Simulation summary

formula; symmetry; case; functional; remark; result
Ba₃Fe₃Si₂TaO₁₄; P321; neutral vacancy on the Si sublattice (VSi), 46-atom host supercell, chemical potentials taken from the elemental phases; DFT (PBEsol); not the ground state; defect formation enthalpy ΔH_f 10.01 eV
Hf2Ti3Si4; P21/c; Al substituting for Si (next to 3 Hf, 1 Si and 5 Ti), 12.5% Al; DFT (PBEsol); -; DOS within ~0.4 eV of E_F 0.653 states/eV per atom